* Cu4Al3GaTe8 (C2): GGA-PBEsol conduction-band effective mass 0.11 mₑ